MgGa₂ (I4/mmm), Al-on-Mg substitution, 1 out of 9 by r2SCAN meta-GGA → lattice constant a 3.020 Å, lattice constant c 11.95 Å, mean distance from the doped site to its 12 nearest neighbours 2.927 Å, change in volume per atom -0.865 %
Ir₃Si (I4/mcm), Ta-on-Ir substitution (13-fold site), 1 out of 24 by r²SCAN+SOC → density of states within about 0.4 eV of the Fermi level 0.503 states/eV per atom
HgGaTeI (P3m1), atomically thin sheet, 1L by mBEEF → mean electron effective mass 0.14 m_e
ZrTa₈Nb₂, (001)-oriented film, roughly 7 angstroms thick, using the ordered phase's crystallographic axes, outermost tantalum atoms replaced by vanadium by HISS → work function 3.83 eV
FeCoSi (Pnma) by MACE-MPA-0 (machine-learned potential) → volume 11.0 Å³/atom
Ag₂InSe₂S (Cc) by DFT (PBEsol) → elastic Debye temperature 154.2 K
cesium strontium chloride (CsSrCl₃) (P4/mbm), (100)-oriented surface, 7.8 Å slab by BLYP → ionization energy 6.06 eV
Mg₄Cd₄Se₅Te₃ (Pm), In-on-Mg substitution (site 2 of 4), 1 out of 8 by DFT (PBEsol) (remark: doubtful) → net spin moment of the cell 0.251 μB, largest spin moment on one atom 0.051 μB
Ga₅AlP₃Sb₃ (Pmm2) by DSH → calculated widest gap near the Fermi level 0.980 eV, calculated gap between filled and empty levels 0.980 eV
potassium tantalate (KTaO₃) (R-3), (10-11)-oriented surface, 13.6 Å slab by HSE06 hybrid DFT → ionization energy 6.85 eV
TiO (P-62m), Nb substituting for Ti (3-fold site), 1 in 18 by PBEsol+DMFT → largest lasting moment of a d shell in the paramagnet 0.105 μB, largest instantaneous moment of a d shell 1.654 μB
TaMo₂B₂ (P4/mbm) by DFT-LDA → density of states within about 0.4 eV of the Fermi level 0.482 states/eV per atom
Ba₈RhAu₄ (R-3m), neutral Au-site vacancy (site 1 of 2), 26-atom supercell by DFT (PBEsol) → density of states within about 0.4 eV of the Fermi level 0.746 states/eV per atom
Nb₅In (P4/mmm) by DFT (PBEsol) → bulk modulus 166 GPa
Y₂Sc₄Sn₃O₂(101) (I4/mmm), 4.3 Å slab by r²SCAN+D3(BJ) → surface energy 1.36 J/m2
YLF (YLF), neutral Y on the Li site, 24-atom supercell by DFT (PBEsol) → calculated widest gap near the Fermi level 5.754 eV, calculated gap between filled and empty levels 1.312 eV; vs measured: undoped LiYF4 (scheelite, I41/a): band gap = 10.0 eV
Pt₅In, (010)-oriented film, ~8 Å thick ({110} of the parent cubic lattice) by DFT (PBEsol) → work function 5.30 eV
rock-salt zinc selenide by r²SCAN+SOC → density of states within about 0.4 eV of the Fermi level 0.310 states/eV per atom
VCr₂AlB₄ (Pmmm), neutral N interstitial, 32-atom host supercell, chemical potentials taken from the elemental phases by optPBE-vdW (remark: doubtful: it includes the strain energy of another functional's geometry) → formation energy 0.43 eV
In₃AsS₂(010) (Immm), 11.1 Å slab by DFT (PBEsol) → work function 3.99 eV
Cd₃Hg₃S₂Te₄ (Pm) by HSE06 hybrid DFT → calculated widest gap near the Fermi level 0.246 eV, calculated gap between filled and empty levels 0.246 eV
CaLaSe₂ (I4₁/amd) by PET-OMAD-S (machine-learned potential) → shear modulus (Hill average) 26.32 GPa, Young's modulus (Hill average) 68.39 GPa, elastic constant C11 139.7 GPa, elastic constant C12 17.58 GPa, elastic constant C13 14.09 GPa, elastic constant C33 140.3 GPa
ScPoBr (Pmmn) by HSEsol → calculated smallest direct gap 0.979 eV
La2PbI2 (P-3m1), sheet, 1 layer by HSE06+D3(BJ) → electron affinity 4.00 eV